1. TaNbO5 (010) (Cm, monoclinic), slab thickness = 9.6 Å: HSE06 hybrid DFT ionization potential (IP) 7.21 eV
2. KYC4 (010) (C2/m, monoclinic), slab thickness = 3.9 Å: DFT (PBE) ionization potential (IP) 5.90 eV
3. GeTe (germanium(II) telluride), 2D form: DFT (PBEsol) ionization potential (IP) 4.38 eV
4. HfTiO4 (Pmn21), (100) surface, 7.8 Å film: DFT (PBEsol) ionization potential (IP) 7.40 eV
5. WPCl, neutral P_Cl in a sheet, 36 atoms/cell: HSE06 hybrid DFT (remark: doubtful) ionization potential (IP) 6.79 eV
6. TiSnPtSe6 (Cm), sheet, 2 layers: DFT-LDA ionization potential (IP) 5.56 eV
7. GeSiCSn (11-20) (P3m1, trigonal), slab thickness = 7.5 Å: PBE+rVV10L ionization potential (IP) 4.59 eV
8. CaAl2PbSi (11-20) (P3m1, trigonal), slab thickness = 6.5 Å: PBE+D3(BJ) ionization potential (IP) 3.93 eV